DFT results

| Formula | Symmetry | Method | Bulk modulus K [GPa] |
|---|---|---|---|
| rhombohedral Zr5SiN8 | R-3m | PET-MAD-S 1.6 (machine-learned potential) | 208 |